Calculated properties

HfZr3N4 in Pm-3m / DFT (PBEsol) / mean atomic volume: 11.7 Å³ per atom